DFT results

cubic MoPt12 [Im-3]
functional: PET-OMat-S (machine-learned potential)
V/N: 16.1 Å^3/atom

trigonal LiNaS4Sc2 [P3m1], at a pressure of 8 GPa
functional: sX-LDA
calculated minimum vertical band gap: 3.055 eV

orthorhombic Co2Cr2Nb3V [Cmmm]
functional: r²SCAN+rVV10
enthalpy of formation: 0.06 eV per atom

VRh8 [I4/mmm], at 6 GPa
functional: DFT-HSE06
calculated band gap E_g: 0.00 eV

hexagonal KS2Sc [P63/mmc]
functional: DFT-HSE06
theoretical density: 2.674 g/cm³
average nearest-neighbor distance: 2.744 Å
lattice parameter along the a axis: 3.819 Å
cell length c: 14.57 Å
mean K-site bond distance (CN = 6): 3.146 Å

tetragonal GaIr4La2Sn3 [P-4m2]
functional: DFT-HSE06
enthalpy of formation: -0.74 eV per atom

Sc3As2Se [P-3m1]
functional: DFT-PBEsol
enthalpy of formation: -1.54 eV per atom

rhombohedral O10SnTaZr3 [R3m]
functional: MACE-MPA-0 (machine-learned potential)
enthalpy of formation: -2.96 eV per atom

tetragonal Ir6MnTa [P4/mmm], spin spiral, turn angle 120°
functional: DFT (LDA)
highest spin magnetic moment among all atomic sites: 2.694 μB

Y4BSeS2 [Imma], Imma order with 62% unlike pairs
functional: DFT-HSE06
remark: doubtful: it includes the strain energy of another functional's geometry
energy relative to the ordered Cmmm structure: 106.3 meV/atom

orthorhombic LiNOV [Pmmn]
functional: DFT-PBEsol
enthalpy of formation: -1.77 eV per atom

TiMoCo3Pt3 [P-4m2]
functional: PET-OMat-S (machine-learned potential)
G_Hill: 96.99 GPa
Hill Young's modulus E_H: 252.3 GPa
c11: 299.4 GPa
c12: 169.0 GPa
c13: 164.4 GPa
c33: 303.4 GPa